First-principles data

Crystal; System; Method; Remark; Harmonic wavenumber (intensity-weighted mean) [cm-1]
alpha-cristobalite SiO2 (101) surface carrying 4.9 × 10¹⁴ single silanols/cm²; "band of the antisymmetric C-H stretch of CH3 bonded to N (the higher in wavenumber of 2 such; 6 modes per cell) at the reacting site after the step Ge-O-H* + Hf(NMe2)4 → Ge-O-Hf(NMe2)3* + HNMe2 (earlier: GeCl4 binds at O-H and loses Cl as HCl, then H2O replaces the grafted group's Cl with OH, releasing HCl (three times)), 1.6 nm² cell"; PBEsol; "such values missed their lab check in r2SCAN+rVV10; the product may have lower forms"; 2998